Relaxed structures from a DFT study of Hf on Si's site next to a vacancy of N in Si3N4 (P63/m)

They can include metastable forms and reference structures, such as a clean host or a free molecule. Learned potentials proposed many of the starting structures, and made any amorphous part.

A periodic cell (HfN95Si71, charge -1), relaxed in DD-r2SCAN (24.8% exact exchange):
167
Lattice="0 -13.1054 0 11.3496 -6.5527 0 -3.7832 6.5527 11.5686" pbc="T T T"
N 8.577 -15.261 0.717
Si 5.364 -14.621 0.718
Si 9.975 -14.248 0.717
N 5.146 -12.92 0.7
N 1.354 -11.153 0.727
N 8.943 -11.147 0.708
Si 7.353 -10.471 0.675
Si -0.218 -10.443 0.736
N -0.007 -8.738 0.708
N 4.776 -8.705 0.728
Si 1.573 -8.065 0.714
N 1.408 -6.35 0.716
N 8.951 -6.341 0.729
N 5.158 -4.553 0.706
Si 3.57 -3.888 0.717
N 1.048 -2.188 0.706
N 3.784 -2.187 0.725
Si 2.417 -1.15 0.721
N 7.575 -8.743 0.85
Si 9.178 -8.053 0.752
Si 6.178 -7.695 0.758
N 6.452 -10.925 2.001
Si 5.133 -11.957 2.143
N 10.079 -8.44 2.146
N 0.022 -4.368 2.139
N 10.323 -17.483 2.175
Si 7.779 -15.752 2.168
N 6.202 -15.05 2.167
N 2.367 -13.319 2.171
N 9.963 -13.309 2.157
Si 2.172 -11.606 2.177
Si 9.771 -11.582 2.187
N 3.743 -10.936 2.167
Si 3.957 -9.233 2.166
N 2.387 -8.521 2.16
N 6.088 -6.698 2.153
Si 1.38 -5.404 2.163
Si 8.933 -5.409 2.187
Si 5.975 -4.994 2.161
N 2.784 -4.395 2.165
N 7.568 -4.352 2.166
Si 0.243 -2.664 2.163
N 8.577 -15.254 3.615
Si 5.374 -14.594 3.617
Si 9.973 -14.236 3.614
N 5.178 -12.882 3.617
N 1.338 -11.161 3.621
N 9.005 -11.142 3.615
Si -0.228 -10.44 3.622
Hf 7.226 -9.934 3.616
N -0.011 -8.735 3.616
N 4.728 -8.74 3.615
Si 1.571 -8.066 3.613
Si 9.137 -8.139 3.617
Si 6.152 -7.636 3.613
N 8.968 -6.352 3.618
N 1.407 -6.349 3.612
N 5.161 -4.539 3.611
Si 3.575 -3.875 3.61
N 1.057 -2.204 3.617
N 3.794 -2.171 3.617
Si 2.413 -1.153 3.619
Si -1.579 -5.028 5.043
Si 5.131 -11.958 5.091
Si 2.171 -11.607 5.065
N 3.742 -10.936 5.07
Si 3.957 -9.234 5.065
N 2.386 -8.521 5.067
N -1.388 -6.755 5.07
N 6.088 -6.699 5.073
Si 1.38 -5.404 5.06
Si 8.933 -5.409 5.051
Si 5.976 -4.995 5.062
N 0.022 -4.367 5.092
N 2.784 -4.395 5.053
N 7.568 -4.353 5.061
Si 0.243 -2.664 5.072
Si 7.778 -2.647 5.061
N -1.27 -1.887 5.088
N 6.202 -1.944 5.067
N 2.367 -0.214 5.069
N -1.027 2.175 5.071
N 6.452 -10.926 5.23
N 7.575 -8.743 6.378
N 8.577 -15.261 6.512
N 5.145 -12.919 6.535
N 1.352 -11.156 6.516
N 8.943 -11.145 6.522
Si -0.22 -10.444 6.513
N -0.008 -8.738 6.521
N 4.776 -8.707 6.503
Si 1.572 -8.065 6.512
Si 9.178 -8.054 6.481
Si -1.376 -7.695 6.509
Si 6.178 -7.696 6.47
N 1.407 -6.35 6.507
N 8.952 -6.342 6.508
N 5.16 -4.553 6.515
Si 3.573 -3.888 6.498
N 1.049 -2.186 6.53
N 3.786 -2.187 6.512
Si 5.365 -1.515 6.517
Si 2.418 -1.15 6.519
Si 7.352 -10.471 6.556
Si 3.989 -9.209 7.95
N 6.174 -6.766 7.934
Si 1.375 -5.404 7.949
Si 5.991 -5.043 7.942
N 2.774 -4.393 7.936
N -1.369 -1.958 7.947
Si 5.156 -11.956 7.965
N 3.782 -10.918 7.956
N 6.558 -10.945 8.008
N 2.406 -8.52 7.955
N -1.398 -6.757 7.961
Si -1.579 -5.039 7.96
N 0.004 -4.368 7.97
N 7.569 -4.365 7.95
Si 0.213 -2.661 7.956
Si 7.775 -2.658 7.955
N 6.199 -1.958 7.964
N 2.386 -0.206 7.966
Si -2.412 1.149 7.95
Si 2.2 1.51 7.955
N -1.018 2.165 7.96
Si 7.365 -10.449 9.429
N -0.002 -8.74 9.406
N 4.793 -8.712 9.395
N 7.568 -8.739 9.373
Si 1.58 -8.064 9.399
Si -1.375 -7.702 9.403
Si 6.193 -7.703 9.385
N 1.398 -6.35 9.391
N -2.407 -4.59 9.413
N 5.161 -4.598 9.386
Si 3.586 -3.899 9.37
N 1.009 -2.158 9.406
N 3.787 -2.187 9.421
Si -2.199 -1.511 9.39
Si 5.369 -1.507 9.411
Si 2.409 -1.151 9.412
N -2.382 0.204 9.396
N 5.179 0.206 9.413
N 1.368 1.953 9.401
Si -0.208 2.657 9.401
N -2.772 4.391 9.4
N 3.783 -10.917 10.842
Si 3.992 -9.21 10.842
N 2.416 -8.512 10.841
N -1.4 -6.756 10.847
N 6.173 -6.76 10.831
Si 1.376 -5.404 10.838
Si 5.988 -5.043 10.84
N 2.777 -4.392 10.791
N 7.57 -4.369 10.83
Si 0.206 -2.656 10.85
Si 7.779 -2.663 10.848
N -1.377 -1.966 10.838
Si -2.409 1.148 10.842
Si 2.203 1.511 10.847
N -1.011 2.158 10.843
Si 5.153 -11.954 10.857
N 6.548 -10.938 10.863
Si -1.579 -5.04 10.856
N 0.003 -4.364 10.853
N 6.198 -1.957 10.855
N 2.389 -0.212 10.862

A periodic cell (HfN95Si71, net moment 1 μB), relaxed in r2SCAN:
167
Lattice="0 -13.173 0 11.4081 -6.5865 0 -3.8027 6.5865 11.6245" pbc="T T T"
N 8.624 -15.338 0.722
Si 5.386 -14.703 0.718
Si 10.031 -14.324 0.722
N 5.172 -12.991 0.701
N 1.367 -11.207 0.732
N 8.983 -11.209 0.713
Si -0.212 -10.494 0.738
Si 7.386 -10.531 0.672
N 0.004 -8.78 0.721
N 4.81 -8.754 0.725
Si 1.595 -8.103 0.724
Si 9.208 -8.095 0.745
Si 6.211 -7.737 0.742
N 1.413 -6.381 0.723
N 8.999 -6.375 0.735
N 5.179 -4.595 0.714
Si 3.586 -3.913 0.721
N 1.027 -2.18 0.721
N 3.797 -2.202 0.728
Si 2.423 -1.155 0.727
N 7.604 -8.795 0.851
N 6.49 -10.998 2.024
N 10.382 -17.571 2.185
Si 7.818 -15.826 2.179
N 6.229 -15.133 2.177
N 2.385 -13.383 2.182
N 10.011 -13.378 2.172
Si 5.148 -12.036 2.152
Si 2.188 -11.662 2.187
Si 9.825 -11.65 2.185
N 3.772 -10.987 2.183
Si 4.005 -9.281 2.172
N 2.433 -8.55 2.181
N 10.076 -8.51 2.174
N 6.159 -6.746 2.164
Si 1.384 -5.429 2.174
Si 8.982 -5.417 2.184
Si 6.011 -5.021 2.17
N 0.013 -4.386 2.156
N 2.792 -4.416 2.177
N 7.607 -4.37 2.177
Si 0.226 -2.675 2.179
N 8.623 -15.33 3.633
Si 5.396 -14.68 3.634
Si 10.031 -14.314 3.632
N 5.204 -12.958 3.634
N 1.352 -11.213 3.638
N 9.049 -11.192 3.632
Si -0.221 -10.49 3.64
Hf 7.293 -10.083 3.633
N 0 -8.777 3.633
N 4.854 -8.808 3.632
Si 1.59 -8.102 3.63
Si 9.195 -8.099 3.635
Si 6.222 -7.652 3.63
N 1.408 -6.378 3.629
N 9.013 -6.359 3.636
N 5.184 -4.583 3.629
Si 3.59 -3.902 3.627
N 1.036 -2.19 3.634
N 3.806 -2.188 3.634
Si 2.423 -1.156 3.636
Si 5.147 -12.036 5.116
Si 2.187 -11.662 5.088
N 3.771 -10.988 5.088
Si 4.005 -9.281 5.092
N 2.433 -8.551 5.08
N -1.398 -6.791 5.093
N 6.16 -6.747 5.097
Si 1.384 -5.43 5.083
Si 8.982 -5.417 5.089
Si -1.584 -5.063 5.08
Si 6.012 -5.022 5.086
N 0.013 -4.385 5.108
N 2.792 -4.416 5.076
N 7.607 -4.37 5.086
Si 0.227 -2.675 5.09
Si 7.818 -2.653 5.088
N 6.228 -1.96 5.091
N -1.331 -1.922 5.095
N 2.386 -0.21 5.09
N -1.026 2.189 5.095
N 6.49 -10.998 5.241
N 7.605 -8.795 6.413
N 8.623 -15.338 6.545
N 1.364 -11.209 6.545
Si -0.214 -10.494 6.546
N 0.003 -8.78 6.542
N 4.811 -8.755 6.538
Si 1.594 -8.104 6.536
Si 9.209 -8.095 6.525
Si -1.378 -7.737 6.543
Si 6.211 -7.738 6.519
N 1.412 -6.382 6.533
N 9 -6.375 6.539
N 5.181 -4.595 6.542
Si 3.588 -3.914 6.528
N 1.028 -2.179 6.548
N 3.797 -2.202 6.543
Si 5.387 -1.529 6.55
Si 2.423 -1.156 6.546
N 5.172 -12.99 6.567
N 8.983 -11.207 6.552
Si 7.386 -10.531 6.593
Si 5.179 -12.023 8.006
N 3.802 -10.976 7.993
N 6.588 -11.005 8.045
Si 4.01 -9.26 7.992
N 2.424 -8.561 7.989
N -1.404 -6.793 7.999
N 6.208 -6.8 7.978
Si 1.379 -5.434 7.985
Si -1.589 -5.069 8.001
Si 6.021 -5.069 7.983
N 0.001 -4.39 8
N 2.783 -4.416 7.973
N 7.608 -4.388 7.988
Si 0.208 -2.675 7.99
Si 7.815 -2.671 7.995
N -1.384 -1.971 7.984
N 6.227 -1.974 8.002
N 2.396 -0.207 7.999
Si -2.423 1.157 7.993
Si 2.211 1.517 7.993
N -1.022 2.177 7.995
N -0.003 -8.786 9.448
N 4.819 -8.758 9.442
N 7.606 -8.786 9.42
Si 1.588 -8.109 9.441
Si -1.383 -7.743 9.45
Si 6.224 -7.744 9.436
N 1.403 -6.386 9.433
N 5.183 -4.624 9.432
Si 3.599 -3.921 9.414
N 1.012 -2.17 9.444
Si -2.212 -1.519 9.44
N -2.395 0.204 9.442
N 1.374 1.963 9.446
Si -0.21 2.671 9.447
N -2.79 4.416 9.449
Si 7.402 -10.505 9.475
N -2.422 -4.616 9.458
N 3.802 -2.201 9.468
Si 5.393 -1.519 9.454
Si 2.419 -1.158 9.45
N 5.206 0.203 9.46
N 2.786 -4.42 10.845
Si 5.181 -12.015 10.907
N 3.803 -10.974 10.897
N 6.584 -10.995 10.917
Si 4.012 -9.257 10.896
N 2.426 -8.56 10.892
N -1.409 -6.792 10.901
N 6.206 -6.795 10.887
Si 1.377 -5.438 10.886
Si -1.589 -5.069 10.908
Si 6.018 -5.072 10.889
N 0.002 -4.389 10.904
N 7.606 -4.391 10.888
Si 0.207 -2.673 10.895
Si 7.813 -2.675 10.902
N -1.379 -1.973 10.894
N 6.221 -1.973 10.91
N 2.403 -0.212 10.907
Si -2.423 1.154 10.895
Si 2.214 1.519 10.897
N -1.02 2.17 10.895

A periodic cell (HfN95Si71, charge -1), relaxed in r2SCAN:
167
Lattice="0 -13.173 0 11.4081 -6.5865 0 -3.8027 6.5865 11.6245" pbc="T T T"
N 8.621 -15.339 0.721
Si 5.392 -14.696 0.722
Si 10.026 -14.322 0.72
N 5.176 -12.985 0.704
N 1.361 -11.211 0.731
N 8.988 -11.206 0.712
Si -0.219 -10.498 0.739
Si 7.392 -10.523 0.678
N -0.007 -8.783 0.711
N 4.8 -8.749 0.732
Si 1.581 -8.106 0.718
N 1.415 -6.383 0.719
N 8.998 -6.374 0.733
N 5.184 -4.578 0.71
Si 3.589 -3.908 0.721
N 1.054 -2.198 0.709
N 3.804 -2.197 0.728
Si 2.429 -1.156 0.725
Si 9.226 -8.094 0.755
Si 6.209 -7.735 0.762
N 7.614 -8.786 0.852
N 6.487 -10.979 2.013
N 0.021 -4.39 2.15
N 10.376 -17.574 2.185
Si 7.818 -15.834 2.179
N 6.234 -15.127 2.178
N 2.379 -13.387 2.182
N 10.013 -13.378 2.168
Si 5.16 -12.018 2.154
Si 2.184 -11.666 2.188
Si 9.82 -11.642 2.198
N 3.764 -10.992 2.178
Si 3.977 -9.28 2.177
N 2.399 -8.564 2.17
N 10.13 -8.484 2.156
N 6.12 -6.734 2.165
Si 1.387 -5.431 2.174
Si 8.979 -5.437 2.198
Si 6.006 -5.022 2.172
N 2.798 -4.418 2.176
N 7.607 -4.375 2.177
Si 0.243 -2.678 2.174
N 8.621 -15.332 3.632
Si 5.402 -14.669 3.634
Si 10.024 -14.31 3.631
N 5.208 -12.948 3.634
N 1.345 -11.219 3.638
N 9.046 -11.204 3.632
Si -0.229 -10.494 3.64
Hf 7.265 -9.994 3.634
N -0.012 -8.78 3.633
N 4.75 -8.782 3.633
Si 9.177 -8.185 3.635
Si 1.579 -8.107 3.631
Si 6.191 -7.683 3.631
N 1.415 -6.382 3.629
N 9.015 -6.386 3.636
N 5.187 -4.564 3.629
Si 3.593 -3.896 3.627
N 1.061 -2.213 3.635
N 3.813 -2.182 3.634
Si 2.425 -1.159 3.637
Si 5.159 -12.018 5.115
Si 2.183 -11.667 5.089
N 3.762 -10.992 5.095
Si 3.976 -9.28 5.089
N 2.398 -8.565 5.092
N -1.395 -6.79 5.094
N 6.12 -6.735 5.097
Si 1.387 -5.431 5.085
Si 8.98 -5.437 5.074
Si -1.588 -5.055 5.067
Si 6.007 -5.022 5.086
N 0.022 -4.39 5.116
N 2.798 -4.418 5.078
N 7.608 -4.375 5.085
Si 0.243 -2.677 5.096
Si 7.818 -2.661 5.086
N 6.234 -1.954 5.091
N -1.278 -1.898 5.112
N 2.38 -0.215 5.093
N -1.032 2.185 5.095
N 6.487 -10.98 5.252
N 7.614 -8.787 6.411
N 8.621 -15.339 6.543
N 1.358 -11.214 6.548
Si -0.221 -10.498 6.544
N 4.8 -8.751 6.534
Si 1.58 -8.107 6.543
Si 9.226 -8.095 6.513
Si -1.383 -7.734 6.541
Si 6.209 -7.736 6.501
N 1.415 -6.383 6.539
N 9 -6.375 6.54
N 5.186 -4.578 6.546
Si 3.592 -3.908 6.529
N 3.806 -2.198 6.543
Si 5.393 -1.522 6.548
N 5.174 -12.985 6.566
N 8.988 -11.203 6.553
Si 7.391 -10.523 6.587
N -0.009 -8.783 6.553
N 1.054 -2.197 6.561
Si 2.43 -1.156 6.551
Si 5.184 -12.017 8.004
N 3.802 -10.974 7.994
N 6.592 -11.001 8.046
Si 4.009 -9.256 7.988
N 2.419 -8.563 7.994
N -1.405 -6.791 7.999
N 6.204 -6.8 7.972
Si 1.382 -5.431 7.987
Si -1.587 -5.066 7.998
Si 6.021 -5.069 7.981
N 0.004 -4.39 8.008
N 2.789 -4.416 7.975
N 7.608 -4.388 7.989
Si 0.214 -2.675 7.995
Si 7.815 -2.671 7.994
N -1.375 -1.967 7.986
N 6.231 -1.967 8.003
N 2.398 -0.206 8.004
Si -2.425 1.155 7.989
Si 2.212 1.518 7.993
N -1.023 2.176 7.998
N 4.818 -8.756 9.44
N 7.607 -8.784 9.418
Si 1.588 -8.106 9.445
Si -1.382 -7.741 9.448
Si 6.224 -7.742 9.43
N 1.406 -6.383 9.437
N 5.187 -4.622 9.432
Si 3.604 -3.919 9.416
Si -2.21 -1.519 9.435
N -2.394 0.205 9.441
N 1.375 1.963 9.446
Si -0.209 2.671 9.447
N -2.786 4.414 9.445
Si 7.403 -10.503 9.474
N -0.002 -8.785 9.452
N -2.42 -4.614 9.459
N 1.015 -2.169 9.451
N 3.806 -2.198 9.467
Si 5.397 -1.515 9.456
Si 2.421 -1.156 9.458
N 5.207 0.207 9.459
N 2.791 -4.415 10.843
Si 5.18 -12.016 10.909
N 3.803 -10.973 10.894
N 6.582 -10.995 10.915
Si 4.013 -9.257 10.895
N 2.429 -8.555 10.893
N -1.407 -6.79 10.899
N 6.204 -6.795 10.884
Si 1.383 -5.431 10.89
Si -1.587 -5.066 10.909
Si 6.019 -5.07 10.892
N 0.003 -4.387 10.905
N 7.609 -4.392 10.883
Si 0.207 -2.669 10.902
Si 7.819 -2.676 10.9
N -1.384 -1.975 10.891
N 6.231 -1.967 10.907
N 2.4 -0.212 10.914
Si -2.421 1.154 10.894
Si 2.214 1.518 10.9
N -1.016 2.169 10.895
